First-principles data

| Crystal | Case | Theory | Remark | Result |
|---|---|---|---|---|
| gaseous TiFCl3 | name: trichlorofluorotitanium | ωB97M-V//ωB97X-D3(BJ) | - | titanium 3d content of the orbital containing the added electron in the relaxed negative ion 72 %; chlorine 3p content of the orbital containing the added electron in the relaxed negative ion 17 %; fraction of the relaxed anion's excess-electron orbital outside the occupied free-atom shells 9 %; root-mean-square (RMS) radius of the orbital occupied by the extra electron in the geometry-optimized anion 1.3 Å |
| gaseous TiCl2(NH2)2 | name: diamidodichlorotitanium | ωB97M-V//ωB97X-D3(BJ) | - | titanium 3d content of the orbital containing the added electron in the relaxed negative ion 80 %; chlorine 3p content of the orbital containing the added electron in the relaxed negative ion 8 %; hydrogen 1s content of the orbital containing the added electron in the relaxed negative ion 4 %; fraction of the relaxed anion's excess-electron orbital outside the occupied free-atom shells 7 %; root-mean-square (RMS) radius of the orbital occupied by the extra electron in the geometry-optimized anion 1.2 Å |
| gaseous TiCp2Me | name: bis(cyclopentadienyl)(methyl)titanium | ωB97M-V//ωB97X-D3(BJ) | - | titanium 3d content of the orbital containing the added electron in the relaxed negative ion 80 %; carbon 2p content of the orbital containing the added electron in the relaxed negative ion 15 %; root-mean-square (RMS) radius of the orbital occupied by the extra electron in the geometry-optimized anion 1.5 Å |
| gaseous Ti(NMe2)(OH)3 | name: (dimethylamido)trihydroxotitanium | ωB97M-V//ωB97X-D3(BJ) | - | titanium 3d content of the orbital containing the added electron in the relaxed negative ion 83 %; oxygen 2p content of the orbital containing the added electron in the relaxed negative ion 5 %; fraction of the relaxed anion's excess-electron orbital outside the occupied free-atom shells 7 %; root-mean-square (RMS) radius of the orbital occupied by the extra electron in the geometry-optimized anion 1.1 Å |
| gaseous TiBr2 | name: titanium dibromide | ωB97M-V//ωB97X-D3(BJ) | a ground state's spin is unsure | titanium 3d content of the orbital containing the added electron in the relaxed negative ion 94 %; root-mean-square (RMS) radius of the orbital occupied by the extra electron in the geometry-optimized anion 1.2 Å |
| gaseous TiH4 | name: titanium tetrahydride | ωB97M-V//ωB97X-D3(BJ) | - | titanium 3d content of the orbital containing the added electron in the relaxed negative ion 95 %; fraction of the relaxed anion's excess-electron orbital outside the occupied free-atom shells 5 %; root-mean-square (RMS) radius of the orbital occupied by the extra electron in the geometry-optimized anion 1.0 Å |
| gaseous Ti(NMe2)(OH)2 | name: (dimethylamido)dihydroxotitanium | ωB97M-V//ωB97X-D3(BJ) | a ground state's spin is unsure | titanium 3d content of the orbital containing the added electron in the relaxed negative ion 62 %; titanium 4s content of the orbital containing the added electron in the relaxed negative ion 28 %; fraction of the relaxed anion's excess-electron orbital outside the occupied free-atom shells 5 %; root-mean-square (RMS) radius of the orbital occupied by the extra electron in the geometry-optimized anion 1.9 Å |
| gaseous TiCl2(OH)2 | name: dichlorodihydroxotitanium | ωB97M-V//ωB97X-D3(BJ) | - | titanium 3d content of the orbital containing the added electron in the relaxed negative ion 76 %; chlorine 3p content of the orbital containing the added electron in the relaxed negative ion 12 %; fraction of the relaxed anion's excess-electron orbital outside the occupied free-atom shells 9 %; root-mean-square (RMS) radius of the orbital occupied by the extra electron in the geometry-optimized anion 1.3 Å |
| gaseous TiCl3I | name: trichloroiodotitanium | ωB97M-V//ωB97X-D3(BJ) | - | titanium 3d content of the orbital containing the added electron in the relaxed negative ion 72 %; chlorine 3p content of the orbital containing the added electron in the relaxed negative ion 13 %; iodine 5p content of the orbital containing the added electron in the relaxed negative ion 6 %; fraction of the relaxed anion's excess-electron orbital outside the occupied free-atom shells 8 %; root-mean-square (RMS) radius of the orbital occupied by the extra electron in the geometry-optimized anion 1.4 Å |
| gaseous Ti(MeCp)F3 | name: trifluoro(methylcyclopentadienyl)titanium | ωB97M-V//ωB97X-D3(BJ) | - | titanium 3d content of the orbital containing the added electron in the relaxed negative ion 76 %; fluorine 2p content of the orbital containing the added electron in the relaxed negative ion 10 %; carbon 2p content of the orbital containing the added electron in the relaxed negative ion 4 %; fraction of the relaxed anion's excess-electron orbital outside the occupied free-atom shells 9 %; root-mean-square (RMS) radius of the orbital occupied by the extra electron in the geometry-optimized anion 1.2 Å |
| gaseous TiF2Cl | name: chlorodifluorotitanium | ωB97M-V//ωB97X-D3(BJ) | a ground state's spin is unsure | titanium 3d content of the orbital containing the added electron in the relaxed negative ion 84 %; chlorine 3p content of the orbital containing the added electron in the relaxed negative ion 7 %; fraction of the relaxed anion's excess-electron orbital outside the occupied free-atom shells 7 %; root-mean-square (RMS) radius of the orbital occupied by the extra electron in the geometry-optimized anion 1.1 Å |
| gaseous TiCpF3 | name: (cyclopentadienyl)trifluorotitanium | ωB97M-V//ωB97X-D3(BJ) | - | titanium 3d content of the orbital containing the added electron in the relaxed negative ion 76 %; fluorine 2p content of the orbital containing the added electron in the relaxed negative ion 11 %; fraction of the relaxed anion's excess-electron orbital outside the occupied free-atom shells 9 %; root-mean-square (RMS) radius of the orbital occupied by the extra electron in the geometry-optimized anion 1.2 Å |
| gaseous Ti(MeCp)Br3 | name: tribromo(methylcyclopentadienyl)titanium | ωB97M-V//ωB97X-D3(BJ) | - | titanium 3d content of the orbital containing the added electron in the relaxed negative ion 74 %; bromine 4p content of the orbital containing the added electron in the relaxed negative ion 16 %; fraction of the relaxed anion's excess-electron orbital outside the occupied free-atom shells 6 %; root-mean-square (RMS) radius of the orbital occupied by the extra electron in the geometry-optimized anion 1.5 Å |
| gaseous TiCpCl | name: chloro(cyclopentadienyl)titanium | ωB97M-V//ωB97X-D3(BJ) | a ground state's spin is unsure | titanium 3d content of the orbital containing the added electron in the relaxed negative ion 89 %; carbon 2p content of the orbital containing the added electron in the relaxed negative ion 10 %; root-mean-square (RMS) radius of the orbital occupied by the extra electron in the geometry-optimized anion 1.4 Å |
| gaseous TiF3 | name: titanium trifluoride | ωB97M-V//ωB97X-D3(BJ) | - | titanium 3d content of the orbital containing the added electron in the relaxed negative ion 66 %; titanium 4s content of the orbital containing the added electron in the relaxed negative ion 31 %; root-mean-square (RMS) radius of the orbital occupied by the extra electron in the geometry-optimized anion 1.6 Å |